r2SCAN+U predicts that FrCoFeF6 (space group Imma) has a formation energy from the elements of -2.69 eV/atom.